{"formula": "CaAl2Te4", "sg": "I422, no. 97", "case": "(110)-plane biaxial strain: +2%", "xc": "HSE06", "length of lattice vector a [Å]": 8.183, "cell parameter along the c axis [Å]": 6.811, "density [g cm⁻³]": 4.404, "average nearest-neighbor distance ⟨d_NN⟩ [Å]": 2.750, "minimum distance from Te to its nearest neighbors [Å]": 2.632, "maximum distance from Te to its first-shell neighbors [Å]": 2.643}